Simulation summary

intermetallic TiNiCu$_{2}$ [P4/nmm] | r2SCAN | volume: 12 Å³/atom
V4Co5RhPt2 [Cm] | PBEsol (remark: doubtful: it relaxed to a cell whose proportions differ from the given one's by over 8%) | volume: 12 Å³/atom
Cd$_{2}$Zn$_{3}$S$_{5}$ (cadmium zinc sulfide) [Cm] | r2SCAN | volume: 22 Å³/atom
NiBiTe [Pmn21] | MACE-MPA-0 (machine-learned potential) | volume: 24 Å³/atom
In$_{3}$NSb$_{2}$ [I$\bar{4}$m2] | PBEsol | volume: 27 Å³/atom
Ta4Nb4HfTiC10 [P2/m] | MACE-MPA-0 (machine-learned potential) | volume: 11 Å³/atom
Ru$_{2}$CuO$_{6}$ (ruthenium copper oxide) [P4$_{2}$/mnm] | r2SCAN | volume: 10 Å³/atom
LiCN$_{4}$H$_{2}$O [P$\bar{1}$] | r2SCAN+D3(BJ) | volume: 10 Å³/atom